Compound  Symmetry  Case  Method  Remark  Enthalpy of formation [eV atom⁻¹]
Ru2MoCN2  P3m1, No. 156  -  DFT (PBEsol)  -  0.30
Cs2SnGeI6  P4/mmm  -  WC  doubtful: it includes the strain energy of another functional's geometry  -1.21
Zn4InScO7  P6_3/mmc, No. 194  -  r2SCAN meta-GGA  doubtful: it includes the strain energy of another functional's geometry  -2.03
Sr2AuN  Cmcm  -  DFT (PBEsol)  -  -0.66
Pb3SSeTe  P3m1, No. 156  -  DFT-LDA  -  -0.49
Ru4Mo3  R-3m  -  DFT (PBE)  doubtful: it includes the strain energy of another functional's geometry  0.16
YCu2Ge2  I4/mmm, No. 139  -  PET-OMat-S (machine-learned potential)  -  -0.52
ZrWTe8  P422  -  revPBE  doubtful: it includes the strain energy of another functional's geometry  -0.18
SrSc2SnO6  R32, No. 155  -  SevenNet-0 (machine-learned potential)  -  -2.72
ScGa5N6  P3m1  -  DFT-LDA  -  -0.98
Na2CdPb  F-43m, No. 216  -  DFT (PBE)  -  -0.16
ZrTa3Si4  Pmm2, No. 25  -  MS2  doubtful: it includes the strain energy of another functional's geometry  -0.21
Mg3Zn2S3Se2  R3m  -  SevenNet-l3i5 (machine-learned potential)  -  -1.13
ScAgTi2O6  I-42m, No. 121  -  DFT (PBE)  -  -2.55
Ga6PSb5  Cm, No. 8  -  r2SCAN meta-GGA  -  -0.23
Ru6MoSi6  P6/mmm  -  DFT (PBE)  -  -0.25
GeSi3C3Sn  Pm, No. 6  -  PW91  doubtful: it includes the strain energy of another functional's geometry  0.32
Hf2TaC3  C2/m, No. 12  ordered C2/m structure with 50% unlike-atom pairs  DFT (PBEsol)  -  -0.92
ZnSnO2  P4mm  -  PBE+D2  doubtful: it includes the strain energy of another functional's geometry  -1.18
CoIrAl2  Pmma, No. 51  -  DFT (PBEsol)  -  -0.59
WAsBr  P-6m2  -  DFT (PBEsol)  doubtful: it includes the strain energy of another functional's geometry  0.17
AlGa5N6  P31m, No. 157  -  SevenNet-l3i5 (machine-learned potential)  -  -0.67
Pd2GeSi  P2_1/m, No. 11  -  DFT (PBEsol)  -  -0.56
GdPtSn3  Pm-3m, No. 221  -  PBE+U  -  -0.38
HfTi  C2, No. 5  -  DFT (PBE)  -  0.02
NiFe  Fmmm, No. 69  -  DFT (PBEsol)  -  -0.02
Ti4V2CN  P-3m1, No. 164  -  SevenNet-0 (machine-learned potential)  -  -0.61
Zr3AlN  Cmcm, No. 63  -  DFT (PBEsol)  doubtful: it includes the strain energy of another functional's geometry  -1.08
ReSSe  R3m, No. 160  -  DFT-LDA  -  -0.28
TaV  Cmmm, No. 65  -  MACE-MPA-0 (machine-learned potential)  -  0.07
MoWN2  P3m1, No. 156  -  r2SCAN meta-GGA  -  -0.38
MgYAuSn  F-43m, No. 216  -  DFT-LDA  doubtful: it includes the strain energy of another functional's geometry  -0.63